With r²SCAN, we obtain for a neutral platinum-on-hafnium antisite defect (site 2 of 2) in Hf$_{2}$Pt$_{3}$Ni$_{3}$ (P6$_{3}$/mmc) (48 atoms/cell) a mean outward NN displacement Δr around the defect of -0.008 Å and a maximum change in position of a host atom of 0.030 Å.

With SevenNet-l3i5 (machine-learned potential), we obtain for Hf4TiC2N3 (Immm) (remark: without LO-TO splitting) a highest optical phonon frequency at Γ of 561 cm-1.

With HSE06, we obtain for Hf$_{2}$In$_{5}$(100) (P4/mbm) (d$_{slab}$ = 15.3 Å) (remark: doubtful: it includes the strain energy of another functional's geometry) a specific surface energy of 1.3 J/m2.

Calculations on a neutral oxygen interstitial in BeLa$_{3}$CrS$_{7}$ (P6$_{3}$) (24 atoms/cell) with DD-r2SCANH (remark: not the ground state) yield a calculated largest gap near E$_{F}$ of 2.145 eV, a calculated gap between the highest occupied and lowest unoccupied levels of 2.145 eV, a cell spin magnetic moment of 6 μ_B and a largest atomic spin magnetic moment of 3.060 μ_B.

With SCAN+rVV10, we obtain for a neutral vacancy on the chlorine sublattice in NaICl$_{2}$ (R$\bar{3}$m) (28 atoms/cell) a cell spin magnetic moment of 1 μ_B and a largest atomic spin magnetic moment of 0.145 μ_B.

Calculations on an arsenic-on-selenium substitution (site 3 of 3) in Sb$_{2}$Se$_{3}$ (P2$_{1}$/m) (1/24 substitution) with rev-vdW-DF2 (remark: doubtful: the cells may differ in a second way, such as a distortion that only some of them made, so their differences needn't come from the stated change) yield a calculated largest gap near E$_{F}$ of 0.369 eV. In the lab, undoped Sb2Se3 (phase not stated) shows a band gap of 1.2 eV (direct, approximate).

Calculations on HfAgZn(11$\bar{2}$0) (P$\bar{6}$m2) (d$_{slab}$ = 4.5 Å) with HSE06 yield a DOS within ~0.2 eV of E$_{F}$ of 0.529 states/eV per atom.

Calculations on Ni$_{3}$Si$_{4}$(001) (C2/m) (d$_{slab}$ = 17.9 Å) with HISS (remark: doubtful: it includes the strain energy of another functional's geometry) yield a specific surface energy of 1.6 J/m2.

With PBEsol, we obtain for AgCu$_{2}$GaS$_{4}$(010) (Pmn2$_{1}$) (d$_{slab}$ = 12.7 Å) a DOS within ~0.2 eV of E$_{F}$ of 0.729 states/eV per atom.

With r2SCAN+rVV10, we obtain for a sheet of Ca2FeO3Br (P4/nmm) (2 layers) (remark: not the ground state) an E$_{vac}$ − E$_{F}$ of 4.8 eV.

Calculations on NaBC(11$\bar{2}$0) (P6$_{3}$/mmc) (d$_{slab}$ = 7.0 Å) with HISS (remark: doubtful: it includes the strain energy of another functional's geometry) yield a specific surface energy of 1.5 J/m2.

With PBEsol, we obtain for ordered Sr$_{0.5}$Ca$_{0.5}$WO$_{4}$ (P2) a volume per atom of 13 A^3/atom.

With PBEsol, we obtain for ordered Cs$_{0.5}$Rb$_{0.5}$Ag$_{3}$Te$_{2}$ (C2/m) a volume per atom of 36 A^3/atom.

Calculations on IrPdSi$_{2}$ (P2$_{1}$/m) with PBEsol yield a min. internuclear distance of 2.390 Å.

With r2SCAN-L, we obtain for Na$_{2}$PdH$_{6}$(111) (Fm$\bar{3}$m) (d$_{slab}$ = 8.3 Å) a valence band maximum below the vacuum level of 5.8 eV.

With vdW-DF3-opt2, we obtain for Ti$_{4}$SnC$_{2}$Se(11$\bar{2}$0) (P$\bar{6}$m2) (d$_{slab}$ = 8.0 Å) an E$_{vac}$ − E$_{F}$ of 4.2 eV.

With PBEsol, we obtain for the (100) surface of Si7C (I-42m) (10.3 Å film) (remark: doubtful: the gap is so narrow that the bands may be crossed or inverted) a calculated E$_{g}$^dir of 0.128 eV.

With PBEsol, we obtain for VCr$_{5}$Mo (P2$_{1}$/m) a DOS within ~0.4 eV of E$_{F}$ of 0.659 states/eV per atom and a ΔE$_{mix}$ vs. R$\bar{3}$m VMo$_{6}$ and R$\bar{3}$m VCr$_{6}$ of 38.99 meV/atom.

With HSE06, we obtain for the (100) surface of In3Al2Sb5 (I-4m2) (9.0 Å film) a specific surface energy of 0.5 J/m2.

Calculations on TiTa$_{2}$Si$_{2}$ (P4/mbm) with PBEsol+DMFT yield a max. long-lived d moment (PM state) of 0.081 μ_B, a highest instantaneous on-site magnetic moment of the d electrons of 1.592 μ_B and a quasiparticle mass enhancement of 1.071.

With PBEsol, we obtain for IrNi4 (I4/m) a transverse elastic wave velocity in the polycrystal of 2.967 km s⁻¹ and a Debye temperature from elastic constants of 442.3 K.

With rev-vdW-DF2, we obtain for a neutral Se-on-S antisite (site 1 of 3) in Hf4S3Se3Te2 (P1) (24-atom cell) a DOS within ~0.4 eV of E$_{F}$ of 0.167 states/eV per atom.

With r²SCAN, we obtain for a neutral vacancy on the molybdenum sublattice (next to 2 Mo, 2 Nb and 4 W) in NbW$_{2}$Mo$_{5}$ (I4/mmm) (32 atoms/cell) a mean outward NN displacement Δr around the defect of -0.029 Å and a maximum change in position of a host atom of 0.060 Å.

With HISS+SOC, we obtain for AuSnInSe$_{3}$ (Cmcm) a calculated largest gap near E$_{F}$ of 1.043 eV and a calculated gap between the highest occupied and lowest unoccupied levels of 1.043 eV.

With rev-vdW-DF2, we obtain for Ta$_{7}$Mo(11$\bar{2}$0) (R$\bar{3}$m) (d$_{slab}$ = 11.5 Å) an E$_{vac}$ − E$_{F}$ of 5.1 eV.

Calculations on Ca$_{5}$Ir$_{3}$S$_{4}$O$_{8}$ (Amm2) with PBEsol yield a formation energy of -1.6 eV/atom.

Calculations on ordered SrS$_{0.25}$Te$_{0.125}$Se$_{0.625}$ (Immm) with PBEsol yield a volume per atom of 30 A^3/atom.

With r²SCAN, we obtain for an antimony-on-sulfur substitution in 3R β-CuCNS (1/8 substitution) an a-axis length of 3.844 Å, a unit-cell edge length c of 16.50 Å, a mean separation between the doped site and its nearest neighbour (NN) of 2.084 Å and a lattice volume change on a per-atom basis of 3.765 %.

With PBEsol, we obtain for BaMg$_{5}$Ni$_{2}$ (C2/m) a volume per atom of 22 A^3/atom.

With r²SCAN, we obtain for a neutral vacancy on the chromium sublattice in Cr$_{3}$GaTiSe$_{8}$ (R3m) (26 atoms/cell) (remark: doubtful: the moment doesn't fit the electron count, so bands are partly filled on this k-mesh) a cell spin magnetic moment of 12.3 μ_B and a largest atomic spin magnetic moment of 2.973 μ_B.

With PBEsol, we obtain for TiVMo$_{2}$Pd$_{2}$ (Imma) a polycrystalline longitudinal sound velocity of 5.853 km s⁻¹, a transverse elastic wave velocity in the polycrystal of 2.957 km s⁻¹ and a Debye temperature from elastic constants of 402.8 K.

With r²SCAN, we obtain for RbVCl$_{6}$(010) (C2/m) (d$_{slab}$ = 17.2 Å) a valence band maximum below the vacuum level of 7.5 eV.